DFT results

CN2Ti3 (space group P-3m1, no. 164) (under biaxial strain of +0.8% in the (0001) plane) was studied in PBE, where its strain normal to the (0001) plane equals -0.469 %.